Calculated properties

thermal Ru ALD on Ru(101̄1) using Ru(C₆H₆)(chd) followed by H₂O, doses: 10 Pa for 2 s then 100 Pa for 10 s, with 5 s purges, chd: 1,3-cyclohexadiene / a mean-field microkinetic model on r2SCAN+rVV10//rev-vdW-DF2 (worse than guessing on published processes) (remark: this model missed its lab check; the model has no sink for the precursor's carbon, so any that stays limits growth; near this end, growth that counts as self-limited may still rise with the dose; near this end, a gap in growth may be false, as a full layer can jam in the model) / lowest temperature of the ALD window (scanned from 50 to 400 °C): 325 °C
reaction SiH4* → SiH3* + H* on Si-terminated PtSi(011) (axes b < a < c) precovered with 3.8 CH3 per nm², 1.58 nm² cell / harmonic transition-state theory on RPBE//rev-vdW-DF2 (remark: the reactant is unbound in this method, so this means little) / log10 of the forward rate constant in s⁻¹ (200 °C): 3.7 / log10 of the forward rate constant in s⁻¹ (300 °C): 5.0 / log10 of the forward rate constant in s⁻¹ (400 °C): 5.9